{"compound": "Y2PdSi2", "space_group": "#12", "method": "DFT-r2SCAN", "V/N [A^3/atom]": 20}
{"compound": "CaZr2Pd3", "space_group": "#123", "method": "DFT-r2SCAN", "number of 4d electrons per zirconium atom in filled states": 2.9, "occupied Zr 4d band centre relative to EF [eV]": -2.65, "number of 4d electrons per palladium atom in filled states": 9.3, "occupied Pd 4d band centre relative to EF [eV]": -3.67}
{"compound": "Na2BCl5", "space_group": "#8", "method": "DFT-HSE06", "computed lowest direct bandgap [eV]": 5.60, "computed band gap in the presence of spin-orbit coupling [eV]": 5.51}
{"compound": "C9H11NO5", "space_group": "#4", "method": "r2SCAN+rVV10", "shear modulus μ [GPa]": 7.1, "Young modulus [GPa]": 18.4, "Poisson coefficient": 0.30, "ρ [g/cc]": 1.61, "bulk modulus (K) [GPa]": 14.8, "universal anisotropy": 1.1}